| Formula | Space group | Functional | Mean atomic volume [Å³/atom] |
|---|---|---|---|
| Y3Au4 | R-3, #148 | DFT (PBEsol) | 22 |